Computed values

Mg4Pt2In3 (space group No. 12) was studied in DFT (r2SCAN) (remark: metallic, and in good metals electrons carry most of the heat), where its Pugh's ductility index (B/G) equals 2.10, its longitudinal sound velocity equals 3.90 km s⁻¹, its shear-wave speed cs equals 2.10 km s⁻¹, its Debye-averaged speed of sound equals 2.35 km s⁻¹, its ΘD equals 257 K and its glass limit of κ_lat equals 0.61 W/(m K).
Within r2SCAN+rVV10, RbNaAl2Cl8 (space group R-3) is found to have a principal component of the electric field gradient at the rubidium site of -0.74 ×10²¹ V/m², a ηQ(Rb) of 0.00, a magnitude of the Rb quadrupole coupling constant of 2.37 MHz, a highest-frequency Rb NQR line of 1.19 MHz, a principal component of the electric field gradient at the sodium site of -0.083 ×10²¹ V/m² and a ηQ(Na) of 0.00.
Within DFT (r2SCAN), ordered Ba1.5Sr1.5Ag2 (space group No. 38) is found to have a n(Ba 5p) per atom summed over filled states of 6.0, a DOS-weighted average of E − EF over occupied Ba 5p states of -14.43 eV, a n(Ag 4d) per atom summed over filled states of 9.9 and a DOS-weighted average of E − EF over occupied Ag 4d states of -4.94 eV.
Within DFT (r2SCAN), VPdPt (space group No. 63) is found to have a heat of formation of -0.48 eV per atom.
Within DFT (r2SCAN), AcMnIO6 (space group P312) is found to have a principal component of the electric field gradient at the iodine site of -0.043 ×10²¹ V/m², a ηQ(I) of 0.56, a magnitude of the I quadrupole coupling constant of 0.711 MHz, a highest-frequency I NQR line of 0.202 MHz, a principal component of the electric field gradient at the oxygen site of 13.8 ×10²¹ V/m² and a ηQ(O) of 0.18.
Y3Pt8Cu (space group R3m) was studied in DFT (r2SCAN), where its Im ε_inter at ħω = 0.5 eV equals 76, its Im ε_inter at ħω = 0.75 eV equals 53, its Im ε_inter at ħω = 1 eV equals 39, its Im ε_inter at ħω = 1.25 eV equals 27, its Im ε_inter at ħω = 1.5 eV equals 20 and its Im ε_inter at ħω = 2 eV equals 25.
Within r2SCAN+rVV10, PaOBrCl (space group No. 160) is found to have a distance between the nearest protactinium and oxygen atoms of 2.21 Å, a distance between the nearest oxygen and chlorine atoms of 2.96 Å and a distance between the nearest protactinium and bromine atoms of 3.08 Å.
C12H8CaN2O6 (space group P21/c) was studied in r2SCAN+rVV10, where its electron mass 15° off the [101] direction equals 1.4 m_0, its electron effective mass along [010] equals 2.5 m_0 and its electron mass 7° off the [10−1] direction equals 11 m_0.